Simulation summary

We ran a mean-field microkinetic model on RPBE//rev-vdW-DF2 (worse than guessing on published processes) on three-step thermal Rh ALD on Rh(111) (Rh(Me-amd)(CO)2 → O2 → CH3OH) (doses: 10 Pa for 2 s then 100 Pa for 10 s then 100 Pa for 10 s, with 5 s purges, Me-amd: N,N'-dimethylacetamidinate) (remark: this model missed its lab check; the model has no sink for the precursor's carbon, so any that stays limits growth; unlimited, CVD-like growth from an endless supply of gas, with solid C favoured; not yet steady) and found that its net Rh growth per cycle (100 °C) is 0.59 atoms/nm².